Calculated properties

crystal; space group; system; theory; result
zircon (ZrSiO4); -; carriers: electrons; a thermal average over PBEsol's bands (fitted to HSE06's); electron conductivity effective mass (HSE06) 3.067 m₀
diamond cubic Si; Fd-3m; -; a thermal average over PBEsol's bands (fitted to HSE06's); electron conductivity effective mass (HSE06) 0.278 m₀
Ba2OTe; P4/nmm, #129; -; a thermal average over PBEsol's bands (fitted to HSE06's); electron conductivity effective mass (HSE06) 0.397 m₀
Cs2HgGeTe4; I-42m, #121; -; a thermal average over PBEsol's bands (fitted to HSE06's, with spin-orbit coupling); electron conductivity effective mass (HSE06) 0.385 m₀
chalcopyrite-type LiPN2; -; -; a thermal average over PBEsol's bands (fitted to HSE06's); "electron conductivity effective mass (HSE06) 0.435 m₀; hole conductivity effective mass (HSE06 bands) 1.254 m₀"
Al5As3Se3; Cm; carriers: both; a thermal average over PBEsol's bands (fitted to HSE06's); electron conductivity effective mass (HSE06) 0.381 m₀
CuAu-ordered GaAlN2; P-4m2; -; a thermal average over PBEsol's bands (fitted to HSE06's); electron conductivity effective mass (HSE06) 0.284 m₀
scandium aluminate perovskite; -; -; a thermal average over PBEsol's bands (fitted to HSE06's); electron conductivity effective mass (HSE06) 3.402 m₀
SnGe2O6; P42/mnm, #136; carriers: electrons; a thermal average over PBEsol's bands (fitted to HSE06's); electron conductivity effective mass (HSE06) 0.258 m₀
chalcopyrite cadmium silicon phosphide; -; -; a thermal average over PBEsol's bands (fitted to HSE06's, with spin-orbit coupling); "electron conductivity effective mass (HSE06) 0.353 m₀; hole conductivity effective mass (HSE06 bands) 0.453 m₀"
LaCdSbO; P4/nmm, #129; -; a thermal average over PBEsol's bands (fitted to HSE06's, with spin-orbit coupling); electron conductivity effective mass (HSE06) 1.109 m₀
HgBeSe2; I-42d, #122; -; a thermal average over PBEsol's bands (fitted to HSE06's); electron conductivity effective mass (HSE06) 0.167 m₀
chalcopyrite BeSnAs2; I-42d; -; a thermal average over PBEsol's bands (fitted to HSE06's, with spin-orbit coupling); "electron conductivity effective mass (HSE06) 0.330 m₀; hole conductivity effective mass (HSE06 bands) 0.353 m₀"
LaZnPO; P4/nmm; -; a thermal average over PBEsol's bands (fitted to HSE06's); electron conductivity effective mass (HSE06) 0.272 m₀
GaGeO3; P-31m, #162; -; a thermal average over PBEsol's bands (fitted to HSE06's); electron conductivity effective mass (HSE06) 0.304 m₀
CaMg2Sb2; P-3m1, #164; -; a thermal average over PBEsol's bands (fitted to HSE06's); electron conductivity effective mass (HSE06) 0.305 m₀
chalcopyrite lithium indium diselenide; I-42d, #122; -; a thermal average over PBEsol's bands (fitted to HSE06's); electron conductivity effective mass (HSE06) 0.261 m₀
tin disulfide (SnS2); R-3m, #166; -; a thermal average over PBEsol's bands (fitted to HSE06's); electron conductivity effective mass (HSE06) 0.408 m₀
chalcopyrite silver gallium sulfide; I-42d, #122; -; a thermal average over PBEsol's bands (fitted to HSE06's); electron conductivity effective mass (HSE06) 0.204 m₀
magnesium germanium arsenide (MgGeAs2); I-42d, #122; -; a thermal average over PBEsol's bands (fitted to HSE06's); electron conductivity effective mass (HSE06) 0.116 m₀
SrAuO2; C2/m, #12; -; a thermal average over PBEsol's bands (fitted to HSE06's, with spin-orbit coupling); electron conductivity effective mass (HSE06) 0.579 m₀
lithium scandate (LiScO2); I41/amd, #141; -; a thermal average over PBEsol's bands (fitted to HSE06's); electron conductivity effective mass (HSE06) 0.696 m₀
Cd2SiS4; I-42m, #121; -; a thermal average over PBEsol's bands (fitted to HSE06's); electron conductivity effective mass (HSE06) 0.272 m₀
RbErO2; R-3m, #166; -; a thermal average over PBEsol's bands (fitted to HSE06's); electron conductivity effective mass (HSE06) 0.563 m₀
Ca2CdP2; Cmc21; -; a thermal average over PBEsol's bands (fitted to HSE06's, with spin-orbit coupling); "electron conductivity effective mass (HSE06) 0.423 m₀; hole conductivity effective mass (HSE06 bands) 0.517 m₀"
ZnGa2GeN4; Pmn21, #31; carriers: electrons; a thermal average over PBEsol's bands (fitted to HSE06's); electron conductivity effective mass (HSE06) 0.217 m₀
CuZn2AlTe4; I-4, #82; carriers: electrons; a thermal average over PBEsol's bands (fitted to HSE06's, with spin-orbit coupling); electron conductivity effective mass (HSE06) 0.155 m₀
MgCd4S5; I-4, #82; -; a thermal average over PBEsol's bands (fitted to HSE06's); electron conductivity effective mass (HSE06) 0.213 m₀
ScInN2; Pmc21; -; a thermal average over PBEsol's bands (fitted to HSE06's); electron conductivity effective mass (HSE06) 0.342 m₀
CsSmO2; P63/mmc, #194; -; a thermal average over PBEsol's bands (fitted to HSE06's); electron conductivity effective mass (HSE06) 0.501 m₀
Hg2ZnS3; Cmc21, #36; -; a thermal average over PBEsol's bands (fitted to HSE06's); electron conductivity effective mass (HSE06) 0.128 m₀
AgCuGa2O4; P-6m2, #187; -; a thermal average over PBEsol's bands (fitted to HSE06's); electron conductivity effective mass (HSE06) 0.477 m₀